DFT results

Q: What does rev-vdW-DF2 give for SiH3OC(CH3)(CHC(CH3)(O)) adsorbed on the Ir(111) surface (remark: a lower, chelated state may have been missed)?
A: The minimum bond length from adsorbed-species oxygen to surface iridium is 2.13 Å, the minimum bond length from adsorbed-species carbon to surface iridium is 2.11 Å, the max. C-C bond length (adsorbate) is 1.51 Å, the maximum C–O bond distance in the adsorbate is 1.43 Å, the O-Si bond length of the adsorbed species is 1.70 Å and the maximum Si–H bond distance in the adsorbate is 1.50 Å.